Computed values

compound & symmetry & system & functional & remark & result \\
\hline
baddeleyite-type HfO$_2$ & - & $\mathrm{Ru_{Hf}}$, spin-3/2 center with charge +1 and roughly C1 symmetry & r²SCAN on HSE06 geometries & - & N↑ − N↓ summed over all Hf atoms 0.04 electrons; N↑ − N↓ summed over all O atoms 0.89 electrons; N↑ − N↓ summed over all Ru atoms 2.07 electrons \\
HfZrO$_4$ & Pc & $\mathrm{La_{Hf}}$, ferroelectric orthorhombic phase with alternating (001) planes of Hf and Zr, q = +2, S = 3/2, near-C1 symmetry & DD-PBE0 on HSE06 geometries & a lower, rearranged state exists; the defect's images may have set the spin's place & N↑ − N↓ summed over all Hf atoms -0.05 electrons; N↑ − N↓ summed over all La atoms 0.04 electrons; N↑ − N↓ summed over all O atoms 3.05 electrons; N↑ − N↓ summed over all Zr atoms -0.04 electrons \\
HfSiO4 & I41/amd & vacancy of O, charge -1, spin 1/2, about Cs symmetry & DD-PBE0 on HSE06 geometries & this charge is never the stable one & N↑ − N↓ summed over all Hf atoms 0.63 electrons; N↑ − N↓ summed over all O atoms 0.26 electrons; N↑ − N↓ summed over all Si atoms 0.11 electrons \\